Within rVV10, hexagonal close-packed Re is found to have a bulk modulus K of 351 GPa. As measured, it has a bulk modulus of 372 GPa (300 K).